Calculated properties

## alpha-Al$_{2}$O$_{3}$ (space group R-3c), N–vacancy complex (N$_{O}$–v$_{O}$), net magnetization 0 μB (q = +3), 1 μB (q = +2), metastable geometry for q = +2
HISS results
remark: it has rearranged away from the named sites; this method missed its lab check
trap level E$_{t}$ − E$_{v}$ (3+/2+): 1.86 eV
trap depth E$_{c}$ − E$_{t}$ (3+/2+): 7.59 eV

## AuAl2 (space group Fm-3m), Bi migration by the vacancy mechanism, on Al's site, paired with a vacancy of Al
RPBE on r2SCAN geometries results
remark: not checked against measurements; an upper bound; activation energies built on it missed their lab check
activation energy for migration in three dimensions: 0.91 eV
energy of the highest solute–vacancy exchange transition state above the lowest-energy solute–vacancy pair: 0.69 eV

## hydroxylated (111) surface of MgO with a bridging OH coverage of 13.1 nm⁻², Si atom (bonded to 2 H and 2 Cl, and to O of the surface) of intact adsorbed SiH2Cl2, 1.09 nm⁻² coverage
r2SCAN+rVV10 results
remark: at best metastable, as a reacted form is lower; a bond of the surface opens
bonded Si–H distance: 1.47 Å
shortest Si–Cl bond length: 2.25 Å
longest Si–Cl bond: 2.39 Å
adsorbate–substrate bond distance d(Si–O): 1.70 Å
vertical distance above the highest heavy atom of the adsorbate-free surface: 2.4 Å

## GaN(10-10), with one F on each top Ga and one H on each top N, after adsorbing 2.0 HF per nm², 0.99 nm² cell
r2SCAN+rVV10 results
mean net atomic charge (Bader) of added F with 1 H neighbors: -0.77 e
mean F-H bond length for added F bonded to 1 H: 0.946 Å

## low-cristobalite SiO$_{2}$ (101) facet terminated by single silanols at 4.9/nm², Ni atom (in CHNiO2; bonded to 2 O and C, and to 2 O of the surface) of the adsorbed product of the step O-Ni(C5H5)* + HCOOH → O-Ni(O2CH)* + CpH (earlier: NiCp2 binds at O-H and loses Cp as CpH), 0.61 nm⁻² coverage
r2SCAN on r2SCAN+rVV10 geometries results
remark: the product may have lower forms
ground-state Bader charge of Ni: 1.24 e
spin magnetic moment localised on the nickel site in the ground state (GS): 1.66 μ_B

## the aqueous cleavage of the Si-Si bond of SiH2(OH)-SiH3 (a cluster model of silicon) by HF2⁻ with NH4⁺, 3 further explicit waters, etchant at 1 mol/L, its parts already together, associative path
ωB97M-V/SMD//B3LYP-D4 results
remark: this method missed its lab check
electronic energy of the fourth transition state (hydrogen transfer) relative to the isolated reactants: -7.4 kJ/mol
product complex (PC) electronic energy relative to infinitely separated reactants: -168.5 kJ/mol

## amorphous 3:2:1 indium-gallium-zinc oxide, O atom (of a hydroxyl; neighbours Zn at 1.93 Å (which has 4 O), Zn at 1.94 Å (4 O); H at 0.983 Å; 0.98 Å from the defect) at interstitial H (charge +1; as a hydroxyl; nearest metals Zn at 2.4 Å, Ga at 2.5 Å, Zn at 2.5 Å, In at 2.9 Å and In at 3.1 Å)
DFT-r2SCAN results
remark: not checked against measurements; a learned potential made the glass; without the cell's charged background, about 0.2 eV higher per unit of positive charge; with the core hole its sign may differ
ΔE$_{B}$(O 1s, initial state) with respect to the pristine-film O average: 0.04 eV
ΔE$_{B}$(O 1s, initial state) with respect to the same site in the defect-free cell: 0.47 eV

## Ir(acac)3* on Ir(211) with 2.2 Si* per nm², 1.82 nm² cell, acac: acetylacetonate
rev-vdW-DF2 results
remark: this method missed its lab check on clean surfaces
surface binding energy of the adsorbate, E$_{b}$ (negative if bound): -2.91 eV
change in adsorption energy relative to the clean surface (positive = weaker binding): 0.31 eV

## Si, Ir on a lattice site (Ir$_{Si}$), total magnetic moment 1 μB for q = 0 and 0 μB for q = -1
DD-r2SCAN results
remark: such values missed their lab check
vertical electron photoionization energy of the defect in charge state -1: 0.33 eV
vertical transition energy for radiative hole capture, initial charge state -1: 0.82 eV
vertical photoionisation energy for hole release from charge state 0: 1.11 eV

## Cu (space group Fm-3m), interstitial H next to a vacancy of Cu
DFT-r2SCAN results
remark: not checked against measurements
formation energy relative to the most stable H site: 0.91 eV

## InGaZnO$_{4}$ (amorphous, low density, 5.24 g/cm³), O atom (neighbours Ga at 1.84 Å (which has 4 O), Zn at 1.94 Å (4 O), In at 2.05 Å (3 O); 3.66 Å from the defect) at an O vacancy holding one H (charge 0; as H on metal; the missing O was bonded to 2 In and 2 Zn; nearest metals Zn at 1.8 Å, Zn at 2.0 Å, Ga at 3.3 Å, In at 3.3 Å and In at 3.4 Å)
DFT-r2SCAN results
remark: not checked against measurements; a learned potential made the glass; it may ionize in a larger cell; this form is never the stable one in HSE06
¹⁷O isotropic hfcc: -77.0 MHz
smallest-magnitude principal component of the oxygen-17 hyperfine interaction: -61.0 MHz
¹⁷O hyperfine principal value (intermediate in magnitude): -61.0 MHz
largest-magnitude principal component of the oxygen-17 hyperfine interaction: -109 MHz

## monoclinic ZrO$_{2}$, Li incorporated on the Zr sublattice (Li$_{Zr}$), charge -2, spin 1/2, about C1 symmetry, nucleus: Zr with 7 O at 2.05 to 2.27 Å, 4.77 Å from the atom with the most spin
DFT-HSE06 results
remark: this charge is never the stable one; the isotropic part is numerically unsure by about 3 MHz; the isotropic part lacks core polarization
isotropic hyperfine parameter a for zirconium-91: -1.12 MHz